Calculated properties

compound & symmetry & functional & energy above hull [meV/atom] & cohesive energy [eV/atom] & density [g/cm³] & formation energy with spin-orbit coupling [eV/atom] \\
\hline
La2CrNpS6 & P21/c & r²SCAN & 49 & 5.37 & 5.38 & -2.011 \\